Simulation summary

Calculations on NaTi2O3 in P-3m1, No. 164 with SevenNet-l3i5 (machine-learned potential) yield a formation energy of -2.45 eV per atom. With DFT (PBEsol), we obtain for ordered LiCl0.5Br0.5 in Pmc21, No. 26 a formation energy of -1.76 eV per atom. Calculations on ordered Mg0.5Cd0.5Se in P3m1, No. 156 with MACE-MPA-0+D3(BJ) (machine-learned potential) yield a formation energy of -0.91 eV per atom. Calculations on η-AuSn4 in Ccce, No. 68 with r2SCAN+rVV10 (remark: doubtful: it includes the strain energy of another functional's geometry) yield a formation energy of -0.01 eV per atom. Measurements on AuSn4 (η, PtSn4 type, Aea2) find a formation enthalpy of -39.5 kJ/mol. With PET-MAD-S 1.6 (machine-learned potential), we obtain for SnPbSi4Ge6 in Pmm2, No. 25 (1 + 1 superlattice) a formation energy of 0.08 eV per atom. With PBE+D3(BJ), we obtain for NbWSe2S2 in P-6m2, No. 187 (4 + 4 superlattice) a formation energy of -0.86 eV per atom. With DFT (PBEsol), we obtain for Ag4TiS4 in I-42m a formation energy of -0.48 eV per atom. With PBEsol+D3(BJ), we obtain for a sheet of InGaSe2 (remark: doubtful: it includes the strain energy of another functional's geometry) a formation energy of -0.36 eV per atom. Calculations on a 2D sheet of InSe with PBE+D4 yield a formation energy of -0.43 eV per atom. Calculations on NiPdSi2 in P21/m, No. 11 with DFT (PBE) yield a formation energy of -0.50 eV per atom. Calculations on ordered AgTa0.5Nb0.5O3 in R32, No. 155 (2 + 2 superlattice) with LAK (remark: doubtful: it includes the strain energy of another functional's geometry) yield a formation energy of -2.24 eV per atom. With DFT (PBE), we obtain for Hf4CN in I-4m2, No. 119 (remark: doubtful: it includes the strain energy of another functional's geometry) a formation energy of -0.92 eV per atom. Calculations on In3Ga3P5As in Cm, No. 8 (1 + 1 superlattice) with rSCAN (remark: doubtful: it includes the strain energy of another functional's geometry) yield a formation energy of -0.42 eV per atom. With r2SCAN meta-GGA, we obtain for VWFe4Al2 in P4/mmm, No. 123 (1 + 1 superlattice) (remark: doubtful: it includes the strain energy of another functional's geometry) a formation energy of -0.14 eV per atom. Calculations on In4Ga2Sb3As3 in Pmn21, No. 31 (2 + 2 superlattice) with DFT-LDA yield a formation energy of -0.14 eV per atom. Calculations on ZrSnSe2S2 in Cmmm, No. 65 (3 + 3 superlattice) with DFT (PBE) (remark: doubtful: it includes the strain energy of another functional's geometry) yield a formation energy of -0.73 eV per atom.